First-principles data

Crystal	Case	Theory	Remark	E_CBM - E(0/-1) [eV]	E(0/-1) - E_VBM [eV]
interstitial O in amorphous In-Ga-Zn oxide (In:Ga:Zn = 1:1:2)	at a site where it rests at charge 0 as a peroxide ion, with O bonded to Ga at 1.93 Å, Zn at 2.04 Å, and O bonded to Ga at 1.89 Å, Zn at 1.97 Å	r2SCAN	a learned potential made the glass; not checked against measurements, and a related check on crystals missed; a single hole may be bound too weakly; one site in one model; includes a lasting rearrangement of the glass; the holes would rather be in the valence band	1.48	-0.15